Calculated properties

At the r²SCAN+rVV10 level, SnCo₂Br₆ (space group #107) shows a largest atomic magnetic moment of 2.47 μ_B, a saturation magnetisation μ_0M_s of 0.00 T and a min(E_non-FM) − E_FM of -142 meV per magnetic atom.
At the r²SCAN+rVV10 level, Fe₅AsN₄ (space group #1) shows a largest atomic magnetic moment of 3.15 μ_B, a saturation magnetisation μ_0M_s of 0.00 T and a magnitude of the spin polarization at the Fermi level of 0.00 %.
At the r²SCAN level, Sc3Ga2 (space group I4/mmm) (remark: the magnetic order is undecided) shows a largest atomic magnetic moment of 0.42 μ_B, a saturation magnetisation μ_0M_s of 0.18 T, a magnitude of the spin polarization at the Fermi level of 14 % and a min(E_non-FM) − E_FM of 1 meV per magnetic atom.
At the r²SCAN+rVV10 level, V₂Se (space group #129) (remark: the magnetic order is undecided) shows a largest atomic magnetic moment of 0.79 μ_B, a saturation magnetisation μ_0M_s of 0.00 T and a magnitude of the spin polarization at the Fermi level of 0.00 %.
At the r²SCAN+U level, V₂TiO₆ (space group #2) (remark: the magnetic order is undecided) shows a largest atomic magnetic moment of 0.82 μ_B, a saturation magnetisation μ_0M_s of 0.22 T and a min(E_non-FM) − E_FM of 0.0 meV per magnetic atom.
At the r²SCAN level, Au₂PdV₂ (space group #12) shows a largest atomic magnetic moment of 1.95 μ_B, a saturation magnetisation μ_0M_s of 0.00 T, a magnitude of the spin polarization at the Fermi level of 0.00 % and a min(E_non-FM) − E_FM of -174 meV per magnetic atom.
According to r²SCAN+U, CdCuO₂ (space group #67) has a largest atomic magnetic moment of 0.59 μ_B, a saturation magnetisation μ_0M_s of 0.00 T and a min(E_non-FM) − E_FM of -138 meV per magnetic atom.
According to r²SCAN+rVV10, AgBiRuO4 (space group Pnma) has a largest atomic magnetic moment of 1.07 μ_B, a saturation magnetisation μ_0M_s of 0.00 T and a min(E_non-FM) − E_FM of -45 meV per magnetic atom.
According to r²SCAN, NiRb₂O₃ (space group #63) has a largest atomic magnetic moment of 1.79 μ_B, a saturation magnetisation μ_0M_s of 0.00 T and a min(E_non-FM) − E_FM of -275 meV per magnetic atom.
According to r²SCAN, Lu6Co19Ru4 (space group F-43m) has a largest atomic magnetic moment of 2.12 μ_B, a saturation magnetisation μ_0M_s of 0.98 T, a magnitude of the spin polarization at the Fermi level of 56 % and a min(E_non-FM) − E_FM of 30 meV per magnetic atom.
According to r²SCAN+U, Fe₃MnF₁₀ (space group #13) has a largest atomic magnetic moment of 4.10 μ_B, a saturation magnetisation μ_0M_s of 0.00 T and a min(E_non-FM) − E_FM of -82 meV per magnetic atom.
According to r²SCAN, V4CrRh (space group P3m1) has a largest atomic magnetic moment of 1.26 μ_B, a saturation magnetisation μ_0M_s of 0.07 T, a magnitude of the spin polarization at the Fermi level of 7 % and a min(E_non-FM) − E_FM of -5 meV per magnetic atom.
According to LDA, Bi₃RhCo (space group #65) has a largest atomic magnetic moment of 0.68 μ_B, a saturation magnetisation μ_0M_s of 0.00 T, a magnitude of the spin polarization at the Fermi level of 0.00 % and a min(E_non-FM) − E_FM of -5 meV per magnetic atom.
According to r²SCAN, Nb₂Fe₂Lu₂Sr₃As₂N₆S (space group #71) has a largest atomic magnetic moment of 2.96 μ_B, a saturation magnetisation μ_0M_s of 0.00 T, a magnitude of the spin polarization at the Fermi level of 0.00 % and a min(E_non-FM) − E_FM of -306 meV per magnetic atom.
At the r²SCAN+rVV10 level, Mn₂SrP₂ (space group #164) shows a largest atomic magnetic moment of 3.85 μ_B, a saturation magnetisation μ_0M_s of 0.00 T and a min(E_non-FM) − E_FM of -387.5 meV per magnetic atom.
According to r²SCAN, Fe₄V₅B₂ (space group #65) has a largest atomic magnetic moment of 2.54 μ_B, a saturation magnetisation μ_0M_s of 0.40 T and a magnitude of the spin polarization at the Fermi level of 27 %.
At the r²SCAN level, GaIr₂OsMn₄ (space group #123) shows a largest atomic magnetic moment of 3.54 μ_B, a saturation magnetisation μ_0M_s of 0.00 T, a magnitude of the spin polarization at the Fermi level of 0.00 % and a min(E_non-FM) − E_FM of -186 meV per magnetic atom.
According to r²SCAN, Sc₂SrO₂ (space group #139) has a largest atomic magnetic moment of 0.46 μ_B, a saturation magnetisation μ_0M_s of 0.00 T, a magnitude of the spin polarization at the Fermi level of 0.00 % and a min(E_non-FM) − E_FM of -38 meV per magnetic atom.
At the r²SCAN level, Fe₉Si₃O₁₆ (space group #160) shows a largest atomic magnetic moment of 3.59 μ_B, a saturation magnetisation μ_0M_s of 1.17 T and a min(E_non-FM) − E_FM of -82 meV per magnetic atom.
At the r²SCAN+rVV10 level, HfMnCu₂S₄ (space group #7) shows a largest atomic magnetic moment of 4.17 μ_B, a saturation magnetisation μ_0M_s of 0.00 T and a min(E_non-FM) − E_FM of -42.4 meV per magnetic atom.
At the r²SCAN level, TiCu₂O₅ (space group #11) shows a largest atomic magnetic moment of 0.67 μ_B, a saturation magnetisation μ_0M_s of 0.00 T and a min(E_non-FM) − E_FM of -23 meV per magnetic atom.
According to HSE06, BeMnAlBO6 (space group P21/c) has a largest atomic magnetic moment of 2.51 μ_B, a saturation magnetisation μ_0M_s of 0.00 T and a min(E_non-FM) − E_FM of -2 meV per magnetic atom.
According to r²SCAN, Na2V3O7 (space group C2/m) has a largest atomic magnetic moment of 0.72 μ_B, a saturation magnetisation μ_0M_s of 0.00 T and a min(E_non-FM) − E_FM of -29 meV per magnetic atom.
At the HSE06+D3 level, Mn5S8 (space group F-43m) (remark: the magnetic order is undecided) shows a largest atomic magnetic moment of 4.15 μ_B, a saturation magnetisation μ_0M_s of 0.91 T and a min(E_non-FM) − E_FM of 19 meV per magnetic atom.